DFT results

Within revPBE, Ta4Co7Cu (space group C2/m, No. 12) is found to have a formation energy of -0.13 eV per atom.